First-principles data

c-boron nitride, vacancy-vacancy pair (VN–VB), charge +2, spin 1, about C3v symmetry, nucleus: B with 4 N at 1.56 to 1.57 Å, 2.9 Å from the atom with the most spin, mean of 6 alike; r2SCAN on HSE06 geometries; ¹¹B quadrupolar coupling constant C_Q -0.09 MHz; spin density integrated over the atom's Voronoi cell -0.002 electrons